Relaxed structures from a DFT study of the etch step *ZnF + *O + HF(g) + H2O(g) → *ZnF-F + *O-H + H2O(g), where F is shared with Zn and Zn (HF splitting its H-F bond over ZnF and O, with H2O as the proton's relay) on fluorinated wurtzite ZnO(0001), with 5.6 bridging F per nm²

They can include metastable forms, forms that only their symmetry keeps from distorting, and reference structures, such as a clean host or a free molecule. Many lattices were held, and may come from another functional. Learned potentials proposed many of the starting structures, and made any amorphous part.

A slab (7 F, 7 H, 48 O and 48 Zn atoms), relaxed in r2SCAN+rVV10 with the first 54 atoms held:
110
Lattice="11.174 0 0 -5.587 9.677 0 0 0 27.5" pbc="T T F"
H 0.863 1.576 6
H 6.45 1.576 6
H 0.863 4.802 6
H 6.45 4.801 6
H 0.863 8.027 6
H 6.45 8.027 6
O 0.86 1.577 6.964
O 6.447 1.577 6.964
O 3.672 3.197 6.997
O 9.259 3.197 6.997
O 0.86 4.803 6.964
O 6.447 4.803 6.964
O -1.915 6.423 6.997
O 3.672 6.423 6.997
O 0.86 8.028 6.964
O 6.447 8.029 6.964
O -1.915 9.648 6.997
O 3.672 9.649 6.997
Zn 4.475 1.585 7.592
Zn 10.062 1.585 7.592
Zn 1.898 3.19 7.625
Zn 7.486 3.19 7.625
Zn -1.112 4.81 7.592
Zn 4.475 4.81 7.592
Zn -3.689 6.416 7.625
Zn 1.899 6.416 7.625
Zn -1.112 8.036 7.592
Zn 4.475 8.036 7.592
Zn -3.689 9.642 7.625
Zn 1.898 9.642 7.625
O 4.606 1.587 9.586
O 10.193 1.587 9.586
O 1.751 3.179 9.559
O 7.339 3.179 9.559
O -0.981 4.812 9.586
O 4.606 4.812 9.586
O 1.752 6.405 9.559
O 7.339 6.405 9.559
O -0.981 8.038 9.586
O 4.606 8.038 9.586
O -3.836 9.63 9.559
O 1.751 9.63 9.559
Zn 3.638 3.2 10.166
Zn 9.225 3.2 10.166
Zn -1.949 6.425 10.166
Zn 3.638 6.425 10.166
Zn -1.949 9.651 10.166
Zn 3.638 9.651 10.166
Zn 0.864 1.565 10.272
Zn 6.451 1.565 10.272
Zn 0.864 4.791 10.272
Zn 6.451 4.79 10.272
Zn 0.864 8.016 10.272
Zn 6.451 8.016 10.272
O 3.586 3.159 12.14
O 9.177 3.202 12.139
O -2.026 6.425 12.128
O 3.602 6.421 12.14
O -1.985 9.641 12.116
O 6.462 1.546 12.235
O 0.867 1.633 12.218
O 0.858 4.827 12.233
O 6.463 4.778 12.223
O 0.88 8.035 12.222
O 6.496 8.021 12.241
O 3.632 9.613 12.155
Zn 10.135 1.588 12.701
Zn -1.055 4.836 12.735
Zn 4.551 4.785 12.678
Zn -1.037 8.021 12.711
Zn 4.556 1.55 12.759
Zn 4.6 7.999 12.764
Zn -3.805 9.675 12.819
Zn 7.36 3.163 12.931
Zn 1.782 6.432 12.935
Zn 1.783 3.237 12.953
Zn 7.36 6.38 12.99
Zn 1.805 9.624 12.951
O 10.101 1.599 14.649
O 4.511 4.74 14.607
O -1.037 8.02 14.624
O 4.516 1.49 14.696
O -1.129 4.875 14.671
O 4.675 7.925 14.717
O 1.882 0.414 14.782
O 7.374 3.065 14.93
O 1.813 6.46 14.931
O 1.903 9.594 14.945
O 1.799 3.369 14.969
O 7.313 6.199 14.963
Zn 3.707 3.126 15.312
Zn 9.256 3.236 15.294
Zn 3.694 6.34 15.3
H -4.282 9.502 15.296
Zn 3.835 9.575 15.256
Zn 6.309 1.478 15.545
Zn 0.636 1.883 15.541
Zn 6.249 4.617 15.521
Zn 0.637 4.935 15.549
Zn -1.962 6.515 15.462
Zn 0.72 8.04 15.535
Zn -1.852 9.544 15.511
Zn 6.255 7.605 15.957
F 5.583 9.577 16.531
F -3.059 8.172 16.567
F 5.309 3.149 16.657
F -0.348 3.249 16.687
F -0.238 6.443 16.68
F -0.124 9.609 16.696
F 5.124 6.225 16.816
